crystal & case & theory & remark & transition level above valence band of Ge (+1/0) [eV] \\
\hline
interstitial H near the GeO₂/Ge(110) interface & 0.9 Å from interface 2 in a-GeO₂, bonded to 1 O for q = +1 and to 1 O for q = -1 & TASK & one site in one model; a metastable level in HSE06; the H stays a proton, with its electrons on the stack's own atoms; the same calculation in HSE06 missed its lab check & 0.61 \\
V_O carrying 2 extra H atoms near the Al₂O₃/Ge(001) heterointerface & 0.4 Å deep in a-Al₂O₃ from interface 1 (top (001) surface of Ge) & HISS & one site in one model; a metastable level in HSE06; the passivant doesn't stay bonded at the defect; includes a wider rearrangement of the stack; the same calculation in HSE06 missed its lab check & 0.25 \\
interstitial H near the HfO₂/Ge(001) interface & 0.2 Å into the amorphous HfO2 from interface 1, the upper (001) face of Ge against HfO2, bonded to 1 O at charge +1, bonded to 1 O at charge -1 & HISS & one site in one model; one charge is only metastable; includes a wider rearrangement of the stack; the H stays a proton, with its electrons on the stack's own atoms; its depth differs with its charge; the same calculation in HSE06 missed its lab check & 1.14 \\